wolframite-type ScNbO₄(1 1 0) surface in P2/c, #13 (film thickness 11.0 Å) was studied in DFT-PBEsol, where its E_vac − E_VBM equals 6.57 eV.
Within DFT-PBEsol, a (0 1 0)-oriented surface of monoclinic sodium mercury selenide (NaHgSe) in C2/m, #12 (film thickness 13.4 Å) is found to have an E_vac − E_VBM of 4.82 eV.
tetragonal LaAgOSe(1 0 0) surface in P4/nmm, #129 (film thickness 4.1 Å) was studied in DFT-r2SCAN, where its E_vac − E_VBM equals 4.65 eV.
Within r2SCAN+rVV10, a 2D slab of orthorhombic indium gallium selenide (InGaSe₃) in Cmc2₁, #36 (1 monolayer) is found to have an E_vac − E_VBM of 6.45 eV.
hexagonal SrAs₂O₆(101̄1) surface in P6₃/mcm, #193 (film thickness 7.9 Å) was studied in r2SCAN+D3(BJ), where its E_vac − E_VBM equals 7.32 eV.
Within DFT-HSE06, the (001) surface of RbClF in I4/mmm (9.2 Å film) is found to have an E_vac − E_VBM of 6.94 eV.
The (010) surface of K2CaSn2S4 in C2/m (4.0 Å film) was studied in DFT-HSE06, where its E_vac − E_VBM equals 5.01 eV.
Within DFT-r2SCAN, orthorhombic Tl₂Cu₂GeTe₄(1 1 0) surface in Fmm2, #42 (film thickness 12.4 Å) is found to have an E_vac − E_VBM of 5.04 eV.
A sheet of YSiTe3 in P-31m (3 layers) was studied in LDA+SOC, where its E_vac − E_VBM equals 5.55 eV.
A (1 0 0)-oriented surface of monoclinic yttrium indium selenide (YInSe₃) in P2₁/m, #11 (film thickness 13.9 Å) was studied in HSE12, where its E_vac − E_VBM equals 6.36 eV.
A 2D slab of 4H-PbI₂ in P6₃mc, #186 (layer count 2) was studied in PBEsol+D3, where its E_vac − E_VBM equals 6.11 eV.
Within DFT-HSE06, rhombohedral ordered GaP₀.₄Sb₀.₆(112̄0) surface in R3m, #160 (film thickness 4.1 Å) is found to have an E_vac − E_VBM of 5.53 eV.